{"formula": "W2AuPd3", "sg": "Pmm2", "xc": "PET-MAD-S 1.6 (machine-learned potential)", "minimum optical phonon frequency ω_min at the Γ point (imaginary modes negative) [cm⁻¹]": 62.02}
{"formula": "Cs₂AuCl", "sg": "R3̄m", "xc": "DFT-PBEsol", "minimum optical phonon frequency ω_min at the Γ point (imaginary modes negative) [cm⁻¹]": 45.19, "average high-frequency dielectric constant": 3.156, "directionally averaged long-wavelength refractive index": 1.777, "birefringence n∥ − n⊥ relative to the optic axis": -0.031}
{"formula": "In₂GaAlP₄", "sg": "P4̄m2", "xc": "DFT-PBEsol", "minimum optical phonon frequency ω_min at the Γ point (imaginary modes negative) [cm⁻¹]": 61.81, "average κL at room temperature [W/m·K]": 35.23, "lattice thermal conductivity κ⊥ (normal to c) at room temperature [W/m·K]": 38.92, "phonon thermal conductivity along the c-axis at room temperature [W/m·K]": 27.86, "Tr(κL)/3 at room temperature with zero isotopic mass variance [W/m·K]": 35.60}
{"formula": "orthorhombic perovskite LaGaO₃", "xc": "DFT-PBEsol", "minimum optical phonon frequency ω_min at the Γ point (imaginary modes negative) [cm⁻¹]": 75.13, "average high-frequency dielectric constant": 5.076, "directionally averaged long-wavelength refractive index": 2.253}
{"formula": "Al₆P₃SbAs₂", "sg": "Cm", "case": "constrained to the Ga₆P₃SbAs₂ lattice", "xc": "GFN1-xTB (tight binding)", "minimum optical phonon frequency ω_min at the Γ point (imaginary modes negative) [cm⁻¹]": 43.69}
{"formula": "Mo₃WN₂", "sg": "Pmm2", "case": "under uniaxial strain of +2% in the [001] direction, other dimensions fixed", "xc": "DFT-PBEsol", "minimum optical phonon frequency ω_min at the Γ point (imaginary modes negative) [cm⁻¹]": 128.0}
{"formula": "IrGa", "sg": "P6₃/mmc", "xc": "DFT-HSE06", "minimum optical phonon frequency ω_min at the Γ point (imaginary modes negative) [cm⁻¹]": 113.1}
{"formula": "SrAg₅", "sg": "P6/mmm", "case": "-3% equibiaxial strain in (112̄0)", "xc": "DFT-PBEsol", "minimum optical phonon frequency ω_min at the Γ point (imaginary modes negative) [cm⁻¹]": 54.06}
{"formula": "Al₂WMo", "sg": "P4mm", "xc": "DFT-PBEsol", "minimum optical phonon frequency ω_min at the Γ point (imaginary modes negative) [cm⁻¹]": 176.5, "phonon-limited basal-plane resistivity at room temperature [μΩ cm]": 12.11, "phonon-limited electrical resistivity ρc at room temperature [μΩ cm]": 25.79, "electron-phonon coupling constant λ": 0.285, "electron mean free path (EMFP) at room temperature [nm]": 9.827}
{"formula": "M-YTaO₄", "case": "uniaxial strain ε = +3% along [100]", "xc": "DFT-HSE06", "minimum optical phonon frequency ω_min at the Γ point (imaginary modes negative) [cm⁻¹]": 99.38}
{"formula": "Y₃ScO", "sg": "Pm3̄m", "xc": "WC", "minimum optical phonon frequency ω_min at the Γ point (imaginary modes negative) [cm⁻¹]": 143.5}
{"formula": "ZrTi₃S₈", "sg": "R3̄m", "case": "external pressure of 3 GPa", "xc": "DFT-PBEsol", "minimum optical phonon frequency ω_min at the Γ point (imaginary modes negative) [cm⁻¹]": 64.53}
{"formula": "NaIn₃P₂S₂", "sg": "P4̄m2", "xc": "DFT-HSE06", "minimum optical phonon frequency ω_min at the Γ point (imaginary modes negative) [cm⁻¹]": 50.90}
{"formula": "EuAl₂GaSi", "sg": "I4mm", "xc": "DFT-PBEsol", "minimum optical phonon frequency ω_min at the Γ point (imaginary modes negative) [cm⁻¹]": 110.0}
{"formula": "CsRbIn₂O₂", "sg": "Cm", "xc": "DFT-PBEsol", "minimum optical phonon frequency ω_min at the Γ point (imaginary modes negative) [cm⁻¹]": 50.47, "average high-frequency dielectric constant": 5.861, "directionally averaged long-wavelength refractive index": 2.421}
{"formula": "NbVPd8", "sg": "Cmmm", "xc": "DFT-r2SCAN", "minimum optical phonon frequency ω_min at the Γ point (imaginary modes negative) [cm⁻¹]": 82.63}